In experiments on MoS2 (P63/mmc), the electron affinity is 4 eV. At the rVV10 level, a two-dimensional structure of 3R-molybdenum disulphide (4L) (remark: doubtful) shows an electron affinity of 4.50 eV.

At the AM05 level, the (001) face of orthorhombic K2SnTe3 (potassium tin telluride) in Cmce, #64 (4.4 Å thick layer) shows an electron affinity of 3.72 eV.

According to HSE06@PBE, the (010) orthorhombic ordered Ga0.5Al0.5P surface in Pmc2_1, #26 (6.7 Å thick layer) has an electron affinity of 3.44 eV.

At the DFT (PBE) level, the (111) cubic strontium fluoride surface (10.2 Å thick layer) shows an electron affinity of 1.37 eV.

At the HSE06@PBE level, a two-dimensional structure of tetragonal CdTeMoO6 in P-42_1m, #113 (2L) shows an electron affinity of 4.29 eV.

According to DFT (PBE), the (010) monoclinic GaCuSSe surface in Cc, #9 (11.5 Å thick layer) has an electron affinity of 4.11 eV.

According to DFT (PBEsol), the (110) cubic cadmium(II) oxide surface in F-43m, #216 (10.8 Å thick layer) has an electron affinity of 5.36 eV.

At the PBE+D3(BJ) level, a two-dimensional structure of CdI2-type hafnium disulphide (4L) shows an electron affinity of 5.22 eV.

According to DFT (PBEsol), the (11-20) surface of InGaP2 in P3m1 (8.1 Å film) has an electron affinity of 3.83 eV.

According to DFT-LDA, the (11-20) rhombohedral strontium subnitride surface in R-3m, #166 (7.6 Å thick layer) has an electron affinity of 2.25 eV.

According to DFT-LDA, the (010) cotunnite-type lead(II) fluoride surface (5.8 Å thick layer) has an electron affinity of 2.06 eV.

At the DFT (PBE) level, the (010) surface of Li2GaAlO4 in C2/m (4.3 Å film) shows an electron affinity of 3.42 eV.

At the DFT (PBEsol) level, the (001) tetragonal ordered Sn0.5Ge0.5O2 surface in P-42_1m, #113 (12.2 Å thick layer) shows an electron affinity of 5.81 eV.

At the DFT (r2SCAN) level, the (11-20) face of trigonal In2GaSb3 (indium gallium antimonide) in P3m1, #156 (6.8 Å thick layer) shows an electron affinity of 4.48 eV.

In experiments on BN (cubic, F-43m), the electron affinity is -0.3 eV. At the DFT (PBE) level, the (110) zinc-blende boron nitride surface (11.5 Å thick layer) shows an electron affinity of 4.19 eV.

According to DFT-LDA, a two-dimensional structure of Janus SnSSe in P3m1, #156 (1L nanosheet) (remark: doubtful) has an electron affinity of 5.29 eV.